{"formula": "amorphous In-Ga-Zn oxide (In:Ga:Zn = 3:1:2)", "case": "In atom (bonded to 6 O at 2.10 to 2.59 Å), defect-free, quenched sample 1", "xc": "r2SCAN", "remark": "such values missed their lab check, which had only other elements; a learned potential made the glass", "¹¹⁵In quadrupolar coupling constant C_Q [MHz]": -250, "quadrupole asymmetry parameter η": 0.85}
{"formula": "amorphous In-Ga-Zn-O (In:Ga:Zn = 10:1:1)", "case": "In atom (bonded to 5 O; 2.50 Å from the defect) at an O vacancy (charge 0; the missing O was bonded to 3 In; nearest metals In at 1.3 Å, In at 1.9 Å, In at 2.5 Å, In at 3.6 Å and In at 3.6 Å)", "xc": "r2SCAN", "remark": "such values missed their lab check, which had only other elements; a learned potential made the glass; includes a lasting rearrangement of the glass", "¹¹⁵In quadrupolar coupling constant C_Q [MHz]": -356, "quadrupole asymmetry parameter η": 0.45}
{"formula": "non-crystalline InGaZnO4 formed by cooling at 270 kelvin per picosecond", "case": "In atom (bonded to 4 O and 1 H; to 5 O without the defect; 2.19 Å from the defect) at an O vacancy holding two H (charge +2; as one H on metal and a hydroxyl; the missing O was bonded to 2 In, 1 Ga and 1 Zn; nearest metals Ga at 1.7 Å, Zn at 2.2 Å, In at 2.3 Å, In at 2.3 Å and In at 3.7 Å)", "xc": "HSE06 on r2SCAN geometries", "remark": "such values missed their lab check, which had only other elements; a learned potential made the glass; the sign means little, as η is near 1", "¹¹⁵In quadrupolar coupling constant C_Q [MHz]": -107}
{"formula": "amorphous In-Ga-Zn-O (In:Ga:Zn = 5:1:3)", "case": "In atom (bonded to 5 O at 2.11 to 2.22 Å), pristine structure from quench run 1", "xc": "HSE06 on r2SCAN geometries", "remark": "such values missed their lab check, which had only other elements; a learned potential made the glass", "¹¹⁵In quadrupolar coupling constant C_Q [MHz]": 189}